## B migration along the hcp Ru (10-13)[1-210] symmetric tilt GB
r2SCAN results
remark: this method missed its lab check
segregation energy from the Ru lattice interior, most stable bulk site as reference (negative = stable segregation): -1.98 eV